formula  space group  case  functional  remark  result
NdCuO3  Pnma, orthorhombic  -  r2SCAN+U  -  mass density 6.92 g cm⁻³
MgSi4(CN2)3N4  P2, monoclinic  (20-1)-oriented surface  r2SCAN  may be polar  E_surf 1.39 J/m^2
Y3Mg2In11Sn2N18  P3, trigonal  -  r2SCAN  -  mass density 6.29 g cm⁻³; energy of cohesion 4.20 eV atom⁻¹
Dy3Fe2B10  P2/m, monoclinic  -  r2SCAN  -  G 167 GPa; Young's modulus E 386 GPa
Hg3BeS4  I-42m, tetragonal  -  r2SCAN  without LO-TO splitting  highest phonon wavenumber at q = 0 (without LO–TO splitting) 488 cm-1
TlScSe2  P63/mmc, hexagonal  (0001)-oriented surface  r2SCAN  may be polar  E_surf 0.70 J/m^2
Ca3Mo2O7  Cc, monoclinic  -  r2SCAN+U  -  G 68 GPa; Young's modulus E 177 GPa
BaDyAuSe3  Cmcm  -  r2SCAN+rVV10  -  compression modulus 54 GPa